Relaxed structures from a DFT study of atomic C adsorbed on Co/Si-terminated CoSi(100) precovered with 12.8 Si per nm²

They can include metastable forms and reference structures, such as a clean host or a free molecule. Learned potentials proposed many of the starting structures, and made any amorphous part.

A slab (CCo48Si63), relaxed in rev-vdW-DF2 with the first 48 atoms held:
112
Lattice="12.4992 0 0 -3.1248 9.3744 0 0 0 22.5" pbc="T T F"
Co 0 2.219 6
Co 6.25 2.219 6
Co 3.125 5.344 6
Co 9.374 5.344 6
Co 0 8.469 6
Co 6.25 8.469 6
Si 0.983 0 6.055
Si 7.232 0 6.055
Si 4.107 3.125 6.055
Si 10.357 3.125 6.055
Si 0.983 6.25 6.055
Si 7.232 6.25 6.055
Si 4.687 0.58 6.874
Si 10.937 0.58 6.874
Co 2.468 1.562 6.929
Co 8.718 1.562 6.929
Si 1.562 3.704 6.874
Si 7.812 3.704 6.874
Co -0.657 4.687 6.929
Co 5.593 4.687 6.929
Si -1.562 6.829 6.874
Si 4.687 6.829 6.874
Co 2.468 7.812 6.929
Co 8.718 7.812 6.929
Co 4.687 2.468 8.21
Co 10.937 2.468 8.21
Co 1.562 5.593 8.21
Co 7.812 5.593 8.21
Co -1.562 8.718 8.21
Co 4.687 8.718 8.21
Si 0.58 1.562 8.264
Si 6.829 1.562 8.264
Si 3.704 4.687 8.264
Si 9.954 4.687 8.264
Si 0.58 7.812 8.264
Si 6.829 7.812 8.264
Co 5.344 0 9.139
Co 11.594 0 9.139
Si 3.125 0.983 9.084
Si 9.374 0.983 9.084
Co 2.219 3.125 9.139
Co 8.469 3.125 9.139
Si 0 4.107 9.084
Si 6.25 4.107 9.084
Co -0.906 6.25 9.139
Co 5.344 6.25 9.139
Si 3.125 7.232 9.084
Si 9.374 7.232 9.084
Co 0.022 2.212 10.425
Co 6.256 2.239 10.418
Co 3.155 5.334 10.418
Co 9.367 5.341 10.437
Co -0.015 8.47 10.427
Co 6.27 8.457 10.416
Si 0.978 0.006 10.519
Si 7.241 0.017 10.459
Si 4.115 3.14 10.496
Si 10.36 3.116 10.479
Si 0.992 6.25 10.455
Si 7.231 6.234 10.512
Si 4.673 0.573 11.278
Si 10.95 0.562 11.299
Co 8.725 1.562 11.329
Si 1.588 3.688 11.288
Si 7.806 3.703 11.322
Co -0.665 4.688 11.311
Si -1.545 6.845 11.275
Si 4.703 6.822 11.286
Co 2.459 7.823 11.293
Co 2.446 1.57 11.392
Co 5.593 4.702 11.434
Co 8.721 7.81 11.392
Co 1.592 5.571 12.545
Co 4.705 8.714 12.549
Co 4.718 2.399 12.605
Co 10.981 2.42 12.589
Co 7.796 5.553 12.738
Si 6.791 7.809 12.74
Co -1.536 8.701 12.748
Si 6.866 1.531 12.786
Si 9.98 4.615 12.785
Si 3.704 4.688 12.802
Si 0.612 7.771 12.773
Si 0.603 1.558 12.855
Si 0.053 4.058 13.399
Si 9.451 7.051 13.419
Si 3.152 7.199 13.385
Si 3.175 0.899 13.516
Si 9.401 0.895 13.502
Co 8.494 3.045 13.52
Co -0.874 6.179 13.489
Co 2.229 9.305 13.506
Si 6.253 3.994 13.635
Co 8.45 9.329 13.642
Co 2.267 3.086 13.715
Co 5.307 6.255 13.675
Si 4.617 2.719 14.956
Si 7.815 6.053 15.122
C 8.772 7.76 15.092
Si -2.015 8.614 15.205
Si 6.023 0.903 15.52
Si 9.138 4.051 15.475
Si -1.024 4.904 15.524
Si -0.207 7.118 15.511
Si 2.068 8.06 15.524
Si 8.377 1.758 15.571
Si 0.815 3.256 15.601
Si 3.769 6.259 15.557
Si 7.282 9.112 15.647
Si -0.15 1.1 15.738
Si 2.991 4.033 15.946
Si 5.905 7.072 15.938
